DFT-LDA run on Ni2Ge (#194), (11-20)-oriented surface, 7.9 Å film (remark: doubtful: it includes the strain energy of another functional's geometry) finished: surface energy γ = 1.71 J m-2
r2SCAN+rVV10 run on AlGaNAs (#160), (11-20)-oriented surface, 5.3 Å film (remark: doubtful: it includes the strain energy of another functional's geometry) finished: surface energy γ = 0.69 J m-2
GGA-PBE run on TiSi (Cmmm), (010) surface, 8.4 Å film finished: surface energy γ = 1.17 J m-2
SevenNet-l3i5 (machine-learned potential) run on hcp Cu (#194), (11-20)-oriented surface, 3.8 Å film finished: surface energy γ = 1.59 J m-2; vs lab value: Cu (Fm-3m): mean surface energy = 1.78 J/m²
AM05 run on Cu2ScN2Cl (#187), (11-20)-oriented surface, 7.9 Å film (remark: doubtful: it includes the strain energy of another functional's geometry) finished: surface energy γ = 0.65 J m-2
PET-OMAD-S (machine-learned potential) run on GaSc2N3 (#139), (110)-oriented surface, 6.6 Å film finished: surface energy γ = 1.11 J m-2
GGA-PBE run on ordered GaAs0.4Sb0.6 (#160), (11-20)-oriented surface, 6.4 Å film finished: surface energy γ = 0.47 J m-2
PET-MAD-S 1.6 (machine-learned potential) run on Cu2GeSe3 (#9), (010)-oriented surface, 5.9 Å film finished: surface energy γ = 0.37 J m-2
SevenNet-l3i5 (machine-learned potential) run on InGa2As3 (Imm2), (010) surface, 18.7 Å film finished: surface energy γ = 0.51 J m-2
GGA-PBEsol run on Al6P3As2Sb (#5), (100)-oriented surface, 12.0 Å film finished: surface energy γ = 0.86 J m-2
PET-OMat-S (machine-learned potential) run on AuCu2 (P-3m1), (11-20) surface, 4.2 Å film finished: surface energy γ = 1.25 J m-2
PBE+D3(BJ) run on Li5Al4 (P-3m1), (11-20) surface, 4.5 Å film (remark: doubtful: it includes the strain energy of another functional's geometry) finished: surface energy γ = 0.98 J m-2
GGA-PBEsol run on SnS2 (#122), (110)-oriented surface, 13.6 Å film finished: surface energy γ = 0.60 J m-2
GGA-PBEsol run on ZrHf5N6 (#12), (100)-oriented surface, 14.5 Å film (remark: doubtful: it includes the strain energy of another functional's geometry) finished: surface energy γ = 3.18 J m-2
GGA-PBEsol run on Al2CS (R3m), (11-20) surface, 5.1 Å film finished: surface energy γ = 0.97 J m-2
rigid-ion Morse (force field) run on TiGeO4 (#65), (010)-oriented surface, 16.1 Å film finished: surface energy γ = 1.74 J m-2